anatase TiO2 supercell of 8 formula units with 1 Ti replaced by Lu and 1 H added interstitially, lowest arrangement found, stress-free, space group Cm, the ideal anatase cell's axes a ≤ b / LDA (remark: the same calculation in PBEsol on the r2SCAN+rVV10 structure missed its lab check) / optical permittivity along a: 5.99 / optical permittivity along b: 6.36 / optical permittivity along c: 5.70
a free-standing (110) film of 6 cation layers cut from tetragonal (P42/nmc) HfO2, indexed on a 3.6 × 3.6 × 5.2 Å cell, at +3% biaxial strain, bare, held to its symmetry / HSE06 on r²SCAN+rVV10 geometries (remark: this method missed its lab check; keeps its phase only while its symmetry is held; the k-mesh can miss a band edge) / ionisation energy (from the bulk band edge, mean of both faces): 8.67 eV